Calculated properties

Ni3Co3FeMn (R-3m) by DFT-r2SCAN → N(E) within ~0.2 eV of E_F 0.645 states/eV per atom, spin polarization ratio near the Fermi energy -55.38 %, largest atomic spin magnetic moment 3.341 Bohr magnetons
marcasite-type FeSe2 by DFT-PBEsol (remark: doubtful; without LO-TO splitting) → highest-frequency Γ mode without LO–TO splitting 327 cm-1
NiAs-type BaO (P63/mmc), +1% biaxial strain in the (0001) plane by DFT-PBE → lattice parameter a 3.850 Å, cell parameter along the c axis 6.617 Å, mass density 5.995 g/cc, mean NN distance 2.771 Å, minimum first-shell coordination distance d_min of Ba 2.771 Å, d_max from Ba to its first coordination shell 2.771 Å [observed: unstrained BaO (rock salt, Fm-3m): density = 5.992 g/cm³ (298 K, X-ray density)]
Mo3W2Ta2 (C2/m) by DFT-r2SCAN → lattice parameter a 18.32 Å, b lattice parameter 4.517 Å, cell parameter along the c axis 2.781 Å, mass density 14.77 g/cc, mean NN distance 2.747 Å, conventional unit cell angle β 95.99 degrees
AlCuPt2 (P4/mmm), -1.5% uniaxial strain along [110] by DFT-PBEsol → N(E) within ~0.2 eV of E_F 0.197 states/eV per atom, mean magnitude of the group velocity on the Fermi surface 5.758 10⁵ m/s, strain energy per atom 2.508 meV per atom, uniaxial tensile stress (negative in compression) -3.945 GPa
La2S2Te (I4/mmm), at 2 GPa by DFT-PBE → direction-averaged hole mass m_h (harmonic mean) 0.343 m_e
SnInAg9Au (P4mm), -1% uniaxial strain along [001] by DFT-PBEsol → computed E_gap 0.00 eV
cubic perovskite TiPbO3 by DFT-PBEsol → lowest zone-center optical phonon frequency (negative if imaginary) -145.7 cm-1
Ba2Zr2Ti3O12 (R-3), +4.5% uniaxial strain along [11-20], other dimensions held by DFT-PBEsol → computed lowest direct band-gap energy E_dir 2.891 eV
TiSiO4 (P-3m1) by DFT (LDA) (remark: doubtful: it includes the strain energy of another functional's geometry) → E_form -3.12 eV per atom
LiBS2 (R3m) by DFT-PBEsol → computed lowest direct band-gap energy E_dir 1.232 eV
BiCu2Sb (P-6m2) by BLYP → V/N 22.8 Å³/atom